Calculated properties

Formula, System, Theory, Remark, "Shortest distance across the vacancy, Hf-Hf [Å]"
O vacancy in a stack of orthorhombic Hf0.5Zr0.5O2 between TiN(111) electrodes, "o-Hf0.5Zr0.5O2, interface 1, distance to outer electrode plane 4.4 Å, first shell 2 Hf + 1 Zr, 6.3×10¹³/cm²", r²SCAN, one site in one model, 3.16